{"compound": "Na₄LiCe₃O₈", "space_group": "#166", "method": "r2SCAN+U", "enthalpy of formation [eV per atom]": -2.76}